Calculations on Fe3Ir [P4/mmm] (under biaxial strain of +3.6% in the (001) plane, other dimensions fixed) with LDA yield a magnetic moment of 2.20 μB per atom. Calculations on Mn2CoInN [P4/mmm] (ε_biax = -2% in the (001) plane) with PBEsol yield a magnetic moment of 0.65 μB per atom. With CAM-B3LYP, we obtain for Ho2CN2O2 [P-3m1] (under 20 GPa) a magnetic moment of 1.14 μB per atom. With BLYP+U, we obtain for FrCrS2 [R-3m] (all spins aligned parallel) a magnetic moment of 0.75 μB per atom. Calculations on PuSn3 [Pm-3m] with HSE06 (remark: not the ground state) yield a magnetic moment of 1.39 μB per atom. Calculations on C4H12Br4FeP [F-43m] (ε_biax = +1% in the (001) plane) with rVV10 yield a magnetic moment of 0.23 μB per atom. With LDA, we obtain for Mg5Pd4Fe [P4/mmm] a magnetic moment of 0.24 μB per atom. With M05, we obtain for SrMg2NiF8 [P2/m] (spins parallel) a magnetic moment of 0.17 μB per atom. With HSE12s, we obtain for HfNbCrN3 [C2/c] a magnetic moment of 0.53 μB per atom. With LDA, we obtain for MnRuBr6 [C2/m] a magnetic moment of 0.75 μB per atom. With LDA, we obtain for Ti2Si2O7 [C2/m] a magnetic moment of 0.07 μB per atom. With PBEsol, we obtain for TiNb3CrN5 [Imm2] a magnetic moment of 0.14 μB per atom. Calculations on CrTe [I-4m2] with r2SCAN-L (remark: not the ground state) yield a magnetic moment of 0.00 μB per atom. Experimentally, CrTe (P63/mmc) has a saturation moment per atom of 1.25 μB (0 K). With r2SCAN, we obtain for PuGa2 [P6/mmm] (ε_biax = +2.25% in the (11-20) plane) a magnetic moment of 1.89 μB per atom. With LAK, we obtain for cubic LaFeO3 [Pm-3m] a magnetic moment of 0.94 μB per atom. In the lab, LaFeO3 (orthorhombic perovskite, Pnma) shows a saturation moment per atom of 0.0088 μB (single crystal, in a saturating field, weak ferromagnetic moment of canted antiferromagnet, bulk). With optB86b-vdW+SOC, we obtain for Pu4As3P [Pm-3m] a magnetic moment of 2.25 μB per atom. With r2SCAN+SOC, we obtain for VO2 [Pa-3] a magnetic moment of 0.33 μB per atom. With rVV10, we obtain for Fe2Sb3 [R-3c] (ε_biax = +0.75% in the (0001) plane) a magnetic moment of 0.26 μB per atom. Calculations on CoNiAg14 [Cmmm] with r2SCAN yield a magnetic moment of 0.12 μB per atom. With LDA, we obtain for Fe2NiB2 [P4/mbm] a magnetic moment of 0.40 μB per atom. With r2SCAN, we obtain for TaCo2 [Fd-3m] (at 6 GPa) a magnetic moment of 1.03 μB per atom. Calculations on CoIrPt2Cu2 [C2/m] with r2SCAN yield a magnetic moment of 0.47 μB per atom. With PBEsol, we obtain for Ti2Mn4Al3 [P-3m1] a magnetic moment of 0.33 μB per atom. With GAM, we obtain for AgNi2IO6 [R3] (ε_biax = +2% in the (0001) plane) (remark: not the ground state) a magnetic moment of 0.40 μB per atom. With r2SCAN, we obtain for MnCdGe2As4 [I-4] a magnetic moment of 0.63 μB per atom. Calculations on CoPt [P-3m1] (under biaxial strain of +1% in the (0001) plane, other dimensions fixed) with LAK yield a magnetic moment of 1.18 μB per atom. In the lab, unstrained CoPt (tetragonal, P4/mmm) shows a saturation moment per atom of 1.18 μB. Calculations on PdCo2PtGe2 [Amm2] (under 3 GPa) with HSE06 yield a magnetic moment of 0.00 μB per atom. With TM, we obtain for Lu2Mn2O3Se2 [I4/mmm] (remark: not the ground state) a magnetic moment of 0.82 μB per atom. Calculations on MnNi5 [P-62m] (ε_biax = -1.5% in the (0001) plane) with r2SCAN yield a magnetic moment of 1.14 μB per atom. With optB88-vdW, we obtain for BiV2F9 [P321] a magnetic moment of 0.33 μB per atom. Calculations on Ti2CoAl [I4/mmm] with PBEsol yield a magnetic moment of 0.09 μB per atom. With revTPSS, we obtain for Fe2Mn3Pt [P-3m1] (under biaxial strain of -3.6% in the (0001) plane, other dimensions fixed) a magnetic moment of 1.81 μB per atom.